gas-phase reaction SiH2(NHtBu)2 + NH3 → SiH2(NH2)(NHtBu) + tBuNH2 / PBE0-D3(BJ) (remark: not checked against measurements) / enthalpy change of the reaction at 298 K: 3.1 kJ/mol / reaction entropy at 298 K and 1 bar: 37 J/(mol K)
bare TiN(100), ordered monolayer of the carboxylic acid C13H10O2 (R-COOH → RCOO* + ½ H2, R = biphenyl-4-yl), 3.2 molecules per nm², 2 per cell / r2SCAN+rVV10 on rev-vdW-DF2 geometries (remark: this kind of calculation missed its lab check; such changes were mostly too negative) / WF shift vs. uncoated substrate: 0.24 eV
2H-MoS2, molybdenum-site gold / G0W0 from r2SCAN + r2SCAN+rVV10 relaxation energies (remark: spin-orbit coupling matters here, and is left out; less sure for a partly filled d or f shell; not converged with the cell's size; not checked against measurements) / transition level ε(0/+1) measured from the VBM: 0.00 eV
*NH2N → *NH2 + *N over Ir(211) / harmonic transition-state theory on rev-vdW-DF2 (remark: this method missed its lab check on barriers) / log10 of the forward rate constant in s⁻¹ at 200 °C: 6.4 / log10 of the forward rate constant in s⁻¹ at 300 °C: 7.5 / log10 of the forward rate constant in s⁻¹ at 400 °C: 8.2 / lg(k_rev/s⁻¹) at 300 °C, site-normalised, unit coverages: -6.0
In-Zn-O in the amorphous phase (In:Zn at. ratio 1:1), Zn atom (neighbours O at 1.96, 1.97, 1.97 and 1.98 Å; nearest metal In at 2.94 Å; 2.2 Å from the defect) at an O vacancy (charge +2; the missing O was bonded to 2 In and 1 Zn; nearest metals In at 2.1 Å, Zn at 2.2 Å, In at 2.3 Å, Zn at 2.9 Å and In at 2.9 Å) / LAK on r2SCAN geometries (remark: such values missed their lab check; a learned potential made the glass) / ⁶⁷Zn quadrupole coupling C_Q (eQV_zz/h): -10.3 MHz / ηQ: 0.83
amorphous oxide with a metal composition of In:Ga:Zn = 4:2:3, In atom (bonded to 6 O; 3.02 Å from the defect) at interstitial H (charge -1; as a hydroxyl; nearest metals Zn at 2.4 Å, In at 2.6 Å, In at 2.6 Å, In at 3.0 Å and In at 3.0 Å) / LAK on r2SCAN geometries (remark: such values missed their lab check, which had only other elements; a learned potential made the glass; it may ionize in a larger cell; metals trap two of the electrons, and in HSE06 such forms are almost never as stable as charge +1; includes a lasting rearrangement of the glass; the sign means little, as η is near 1) / ¹¹⁵In quadrupole coupling C_Q (eQV_zz/h): -54 MHz
3C-SiC:P (F-43m, 0.926% of C sites, [P] = 4.5×10²⁰ cm⁻³), neutral dopants in a periodic supercell, undoped r2SCAN lattice parameters, without SOC / r2SCAN (remark: not checked against measurements) / valence-band shift ΔEv relative to the undoped crystal, aligned at the host cores: -0.007 eV / spectral weight retained by the valence band edge: 99 % / phosphorus character of the valence band edge: 1.0 % / host-core-aligned shift of the conduction band minimum (CBM) with doping: -0.040 eV / Bloch spectral weight of the CB edge: 99 % / P character of the CBM: 1.1 %
monoclinic HfO2, defect pair of hafnium-site silicon and the fluorine interstitial, charge -1, C1 symmetry, local vibrational mode: the highest of 4, shared by the defect's Si and F / r2SCAN / fraction of the mode's kinetic energy localized on the defect's Si atom: 0.46 / fraction of the mode's kinetic energy localized on the defect's F atom: 0.37 / modal KE fraction (O neighbour, 1.60 Å from defect Si): 0.13
Ta2Si in I4/mcm, randomly placed Ta atoms on Si sites, 6.2 per 100 lattice sites, or 19% of the Si sites / PBEsol (remark: many defects may have changed form on relaxing) / RMS atomic displacement from lattice sites: 0.16 Å / largest principal strain against the perfect crystal at equal volume (in any cell, uncertain by up to 2 points): 1.4 %
pseudomorphic In0.5Ga0.5P on GaAs(001), P atom (bonded to 2 Ga at 2.38 to 2.39 Å and 2 In at 2.52 to 2.53 Å; 6.3 Å into the In0.5Ga0.5P from the interface) in a stack / HSE06 (remark: one small model of the interface; the alloy is an ordered stand-in) / net charge on P from ground-state IAO population analysis: -0.23 e
underdense amorphous InGaZnO4 of density 5.24 g/cm³, O atom (bonded to 1 In and 2 Zn; 3.07 Å from the defect) at an O vacancy holding one H (charge +1; as H on metal; the missing O was bonded to 2 Ga and 1 Zn; nearest metals Ga at 1.8 Å, Zn at 2.0 Å, Ga at 2.7 Å, Zn at 3.1 Å and Zn at 3.6 Å) / r2SCAN (remark: such values missed their lab check; a learned potential made the glass) / NQCC C_Q for ¹⁷O: 3.90 MHz / ηQ: 0.60
gas-phase dissociative ionization e⁻ + Pt(cod) → Pt⁺ + cod + 2 e⁻, cod: 1,5-cyclooctadiene / B2GP-PLYP-D3(BJ)//ωB97X-D3(BJ) (remark: not checked against measurements; includes a large, rough spin-orbit shift) / thermodynamic threshold energy at 0 K: 11.66 eV